Simulation summary

polar orthorhombic (Pca21) ZrO2 with Mg on 3.12% of the cation sites and compensating vacancies on 1.56% of the O sites, stress-free, one quasi-random Zr31MgO63 cell, single domain, axis 1 the long one and 3 along the polarization as counted from fluorite | DFT-LDA (remark: not checked against measurements) | elastic constant C11: 380 GPa | elastic constant C22: 382 GPa | elastic constant C33: 375 GPa | elastic constant C23: 132 GPa | elastic constant C13: 125 GPa | elastic constant C12: 158 GPa